Calculated properties

compound & case & theory & remark & result \\
\hline
β-phase Si3N4(0001) covered by 6.0 OH and 6.0 NH per nm² & reaction BuSH → SBu* + H* (by S-H scission, opening one of the surface's Si-N bonds; BuSH = butanethiol), 1.50 nm² cell & r2SCAN+rVV10 & the slab has a lower form & QTAIM charge of the reacting Si atom at the transition state 3.13 e; QTAIM charge of the reacting N atom at the transition state -2.04 e; QTAIM charge of the reacting S atom at the transition state -0.64 e; QTAIM charge of the reacting H atom at the transition state 0.44 e \\
amorphous SiO2 with 4.1 OH per nm² & reaction O-H* + SiH4 → O-SiH3* + H2 (first ligand exchange), 1.45 nm² cell & r2SCAN+rVV10 & one patch of a glass that a learned potential made & qB(reacting Si, TS) 2.89 e \\